Simulation summary

Compound	Symmetry	System	Method	Remark	Specific surface energy [J/m2]
hexagonal Sc2HfB6 (10-10)	P6/mmm	4.7 Å thick film	GGA-PBEsol	-	3.29
hexagonal PdAu3Cu2In3 (10-10)	P-62m	13.2 Å thick film	vdW-DF3-opt1	doubtful: it includes the strain energy of another functional's geometry	1.13
tetragonal Au4InSnSb2 (100)	I4/mmm	5.6 Å thick film	optB88-vdW	doubtful: it includes the strain energy of another functional's geometry	0.53
MgCd2HgTe4	P3m1	(11-20) surface, 11.5 Å film	MACE-MPA-0+D3(BJ) (machine-learned potential)	-	0.32
tetragonal BaMg2AgGa (100)	I4mm	4.7 Å thick film	vdW-DF2	doubtful: it includes the strain energy of another functional's geometry	0.61
rhombohedral TiNbMo4Ru2 (11-20)	R-3m	8.8 Å thick film	GGA-PBEsol	-	2.64
hexagonal YPtNi (10-10)	P-62m	11.7 Å thick film	PET-OMat-S (machine-learned potential)	-	1.46
tetragonal LiAg3Cl4 (100)	I-42m	14.5 Å thick film	MACE-MPA-0+D3(BJ) (machine-learned potential)	-	0.36
orthorhombic K2BC3N3 (010)	Fdd2	6.6 Å thick film	SevenNet-0 (machine-learned potential)	-	0.10
Sc2ZnAl2	P4/mbm	(100) surface, 6.5 Å film	GGA-PBEsol	-	1.57
AuAgIn4	P4/mmm	(101) surface, 7.6 Å film	GGA-PBEsol	-	0.66
orthorhombic BaPtBi3 (010)	Pmn21	13.1 Å thick film	r2SCAN+D3(BJ)	-	0.45
tetragonal EuZn2Sn2 (100)	P4/nmm	9.1 Å thick film	MACE-MPA-0 (machine-learned potential)	-	0.60
tetragonal ordered Ba0.5Sr0.5ZrO3 (100)	I-42m	8.7 Å thick film	GGA-PBEsol	-	1.20
ZrCuSiP	P4/nmm	(100) surface, 3.6 Å film	r²SCAN	-	1.64
orthorhombic Mg8Pd2Sn3 (100)	Cmmm	13.0 Å thick film	optB86b-vdW	doubtful: it includes the strain energy of another functional's geometry	0.71